First-principles data

With rev-vdW-DF2, we obtain for the V$_{As}^{×}$ defect (site 5 of 5) in Ga$_{5}$In$_{2}$P$_{2}$As$_{5}$ (Imm2) (28-atom simulation cell, with respect to the elemental phases) (remark: doubtful: it includes the strain energy of another functional's geometry) an E$_{form}$ of 2.2 eV.
Calculations on a (010) slab of Al$_{6}$CuCo$_{5}$ (Cmmm) (6.1 Å thin film) with vdW-DF2 (remark: doubtful: it includes the strain energy of another functional's geometry) yield a surface energy γ of 1.4 J/m^2.
Calculations on a neutral O interstitial in CaMg14Zr (P4/mmm) (32-atom cell, from the pure elements) with SevenNet-l3i5 (machine-learned potential) yield an E$_{form}$ of -5.3 eV.
Calculations on WCaRa$_{2}$O$_{6}$ (Fm-3m) with r2SCAN (remark: doubtful) yield a hole effective mass m$_{h}$* harmonically averaged over directions of 2.408 m_0.